Computed values

Calculations on the reaction N-H* + WF6 → N-WF5* + HF (first ligand exchange) on TiN(111) capped by a complete NH layer occupying the next N layer's sites (0.93 nm² surface cell) with r2SCAN+rVV10 yield a W–N distance for the bond formed in the reaction, in the product of 2.07 angstrom.